Relaxed structures from a DFT study of gaseous TeCl(NHtBu); name: (tert-butylamido)chlorotellurium

They can include metastable forms and fragments. An ion may have rearranged or come apart. Learned potentials proposed many of the starting structures.

The neutral form of TeCl(NHtBu) (4 C, 1 Cl, 10 H, 1 N and 1 Te atoms, singlet), relaxed in ωB97X-D3(BJ):
17
pbc="F F F"
Te 2.253 1.717 -0.681
Cl 3.524 0.992 1.174
C -1.073 1.184 -0.076
C -0.183 -0.059 -0.141
C -0.925 -1.193 -0.857
C 0.219 -0.499 1.273
N 1.008 0.24 -0.971
H -1.362 1.506 -1.088
H -0.553 2.018 0.419
H -1.986 0.966 0.499
H -1.837 -1.466 -0.305
H -0.292 -2.094 -0.925
H -1.21 -0.89 -1.876
H -0.67 -0.775 1.862
H 0.744 0.312 1.799
H 0.895 -1.368 1.235
H 1.448 -0.591 -1.34

The cation of TeCl(NHtBu) (4 C, 1 Cl, 10 H, 1 N and 1 Te atoms, charge +1, doublet), relaxed in ωB97X-D3(BJ):
17
pbc="F F F"
Te 1.069 2.444 -0.839
Cl 3.32 2.621 -0.976
C -1.352 0.731 -0.19
C -0.145 -0.173 0.062
C -0.156 -1.387 -0.875
C -0.073 -0.603 1.532
N 1.08 0.612 -0.235
H -1.409 1.049 -1.247
H -1.348 1.612 0.476
H -2.283 0.187 0.019
H -1.04 -2.007 -0.663
H 0.737 -2.012 -0.723
H -0.194 -1.075 -1.93
H -0.956 -1.211 1.781
H -0.051 0.27 2.202
H 0.822 -1.216 1.721
H 1.981 0.157 -0.117

The anion of TeCl(NHtBu) (4 C, 1 Cl, 10 H, 1 N and 1 Te atoms, charge -1, doublet), relaxed in ωB97X-D3(BJ):
17
pbc="F F F"
Te 2.595 1.166 0.368
Cl 4.528 1.688 2.325
C -0.895 1.247 0.12
C -0.226 -0.088 -0.229
C -1.017 -0.775 -1.355
C -0.212 -0.997 1.014
N 1.13 0.175 -0.719
H -0.928 1.897 -0.769
H -0.319 1.769 0.898
H -1.924 1.085 0.484
H -2.057 -0.98 -1.047
H -0.549 -1.737 -1.628
H -1.035 -0.136 -2.252
H -1.232 -1.199 1.385
H 0.369 -0.517 1.818
H 0.27 -1.961 0.779
H 1.502 -0.638 -1.193

The neutral form of Te(NHtBu) (4 C, 10 H, 1 N and 1 Te atoms, doublet), relaxed in ωB97X-D3(BJ):
16
pbc="F F F"
Te 0.877 2.558 -1.558
C -0.089 -0.738 -1.311
C 0.067 0.03 0.004
C 0.682 -0.881 1.073
C -1.296 0.556 0.476
N 1.003 1.152 -0.192
H -0.772 -1.591 -1.176
H 0.886 -1.115 -1.655
H -0.503 -0.087 -2.096
H 0.815 -0.338 2.023
H 1.664 -1.258 0.745
H 0.027 -1.744 1.268
H -1.191 1.115 1.42
H -1.722 1.233 -0.28
H -2.004 -0.273 0.639
H 1.557 1.382 0.619

The cation of Te(NHtBu) (4 C, 10 H, 1 N and 1 Te atoms, charge +1, singlet), relaxed in ωB97X-D3(BJ):
16
pbc="F F F"
Te 1.696 1.976 -1.683
C -0.142 -0.66 -1.342
C 0.021 0.032 0.003
C 0.741 -0.869 1.018
C -1.329 0.515 0.556
N 0.868 1.249 -0.147
H -0.768 -1.553 -1.212
H 0.826 -0.99 -1.752
H -0.64 -0.01 -2.079
H 0.891 -0.353 1.979
H 1.718 -1.197 0.633
H 0.126 -1.76 1.208
H -1.205 1.048 1.512
H -1.836 1.179 -0.16
H -1.974 -0.356 0.74
H 1.008 1.752 0.727

The anion of Te(NHtBu) (4 C, 10 H, 1 N and 1 Te atoms, charge -1, singlet), relaxed in ωB97X-D3(BJ):
16
pbc="F F F"
Te 0.714 2.624 -1.578
C -0.08 -0.755 -1.309
C 0.117 0.022 -0.004
C 0.674 -0.931 1.07
C -1.235 0.581 0.476
N 1.134 1.059 -0.224
H -0.804 -1.578 -1.176
H 0.883 -1.173 -1.645
H -0.443 -0.077 -2.096
H 0.845 -0.389 2.017
H 1.638 -1.349 0.738
H -0.025 -1.761 1.276
H -1.111 1.111 1.436
H -1.615 1.308 -0.259
H -1.982 -0.222 0.616
H 1.29 1.529 0.662
